DFT-LDA gives MoWO4 (P4/mmm) (remark: doubtful: it includes the strain energy of another functional's geometry) a mixing energy relative to MoO2 and WO2 in the Fm-3m structure of -7.376 meV/atom.
optB88-vdW gives Mo3WO8 (Pm-3m) (remark: doubtful: the cell and its end members may not have kept one structure) a mixing energy relative to MoO2 and WO2 in the Fm-3m structure of -10.88 meV/atom.